DFT results

| Crystal | Space group | Case | Theory | Theoretical minimum direct energy gap [eV] |
|---|---|---|---|---|
| Ca2SnSe4 | Pbam, no. 55 | (010) slab, slab thickness = 17.5 Å | HSEsol | 1.265 |